First-principles data

Ho5 N6 Y1 [C2/m] was studied in DFT-r2SCAN, where its average volume of holmium atoms by Bader partitioning equals 13.6 Å3, its average volume of yttrium atoms by Bader partitioning equals 12.8 Å3 and its average volume of nitrogen atoms by Bader partitioning equals 15.3 Å3. Within DFT-r2SCAN, Ag4 Ga3 Ge1 Sr2 [P-4m2] is found to have an average volume of strontium atoms by Bader partitioning of 19.7 Å3, an average volume of silver atoms by Bader partitioning of 23.9 Å3, an average volume of gallium atoms by Bader partitioning of 20.4 Å3 and an average volume of germanium atoms by Bader partitioning of 23.0 Å3. Ga2 Hf1 [Imma] was studied in DFT-r2SCAN, where its average volume of hafnium atoms by Bader partitioning equals 15.6 Å3 and its average volume of gallium atoms by Bader partitioning equals 17.7 Å3. Within DFT-r2SCAN, Mg2 Mo1 Rh3 [P4/mmm] is found to have an average volume of magnesium atoms by Bader partitioning of 5.1 Å3, an average volume of molybdenum atoms by Bader partitioning of 13.6 Å3 and an average volume of rhodium atoms by Bader partitioning of 21.3 Å3. Within r²SCAN+rVV10, Cl6 Cs1 Rb1 Th1 [P-31c] is found to have an average volume of cesium atoms by Bader partitioning of 38.9 Å3, an average volume of rubidium atoms by Bader partitioning of 29.0 Å3, an average volume of thorium atoms by Bader partitioning of 20.1 Å3 and an average volume of chlorine atoms by Bader partitioning of 37.3 Å3. As1 Ba1 Na1 S3 [P21/c] was studied in r²SCAN+rVV10, where its average volume of sodium atoms by Bader partitioning equals 10.1 Å3, its average volume of barium atoms by Bader partitioning equals 26.5 Å3, its average volume of arsenic atoms by Bader partitioning equals 21.2 Å3 and its average volume of sulfur atoms by Bader partitioning equals 32.5 Å3. Cd1 Cl1 O3 V1 [Pnma] was studied in DFT-r2SCAN, where its average volume of cadmium atoms by Bader partitioning equals 15.1 Å3, its average volume of vanadium atoms by Bader partitioning equals 7.2 Å3, its average volume of oxygen atoms by Bader partitioning equals 15.5 Å3 and its average volume of chlorine atoms by Bader partitioning equals 29.5 Å3. Within r²SCAN+rVV10, Ba2CeAg2S5 [C2/m] is found to have an average volume of silver atoms by Bader partitioning of 20.2 Å3, an average volume of barium atoms by Bader partitioning of 26.4 Å3, an average volume of cerium atoms by Bader partitioning of 18.5 Å3 and an average volume of sulfur atoms by Bader partitioning of 28.0 Å3. Ni4 Si4 Y3 [Immm] was studied in DFT-r2SCAN, where its average volume of yttrium atoms by Bader partitioning equals 14.1 Å3, its average volume of nickel atoms by Bader partitioning equals 14.4 Å3 and its average volume of silicon atoms by Bader partitioning equals 18.7 Å3. Within DFT-r2SCAN, Al3 Co4 Mn1 [Pmmm] is found to have an average volume of manganese atoms by Bader partitioning of 10.6 Å3, an average volume of cobalt atoms by Bader partitioning of 16.4 Å3 and an average volume of aluminum atoms by Bader partitioning of 5.3 Å3. Al1 Au3 Sn1 [C2/m] was studied in DFT-r2SCAN, where its average volume of gold atoms by Bader partitioning equals 26.0 Å3, its average volume of aluminum atoms by Bader partitioning equals 7.1 Å3 and its average volume of tin atoms by Bader partitioning equals 20.8 Å3. Within r²SCAN+U, Co3Mn5O16 [Cm] is found to have an average volume of cobalt atoms by Bader partitioning of 6.7 Å3, an average volume of manganese atoms by Bader partitioning of 6.7 Å3 and an average volume of oxygen atoms by Bader partitioning of 11.3 Å3. Within DFT-r2SCAN, K3RhO4 [P-1] is found to have an average volume of potassium atoms by Bader partitioning of 19.4 Å3, an average volume of rhodium atoms by Bader partitioning of 12.6 Å3 and an average volume of oxygen atoms by Bader partitioning of 16.3 Å3. Ga1 Rh2 Y5 [I4/mcm] was studied in DFT-r2SCAN, where its average volume of yttrium atoms by Bader partitioning equals 18.7 Å3, its average volume of rhodium atoms by Bader partitioning equals 31.3 Å3 and its average volume of gallium atoms by Bader partitioning equals 38.8 Å3. Within DFT-r2SCAN, Li6MgBr2Cl6 [Fm-3m] is found to have an average volume of lithium atoms by Bader partitioning of 3.8 Å3, an average volume of magnesium atoms by Bader partitioning of 5.4 Å3, an average volume of bromine atoms by Bader partitioning of 35.1 Å3 and an average volume of chlorine atoms by Bader partitioning of 31.6 Å3. As2 Ba1 Mg1 Sn1 [Cmc21] was studied in r²SCAN+rVV10, where its average volume of barium atoms by Bader partitioning equals 29.1 Å3, its average volume of magnesium atoms by Bader partitioning equals 7.0 Å3, its average volume of tin atoms by Bader partitioning equals 34.6 Å3 and its average volume of arsenic atoms by Bader partitioning equals 39.5 Å3.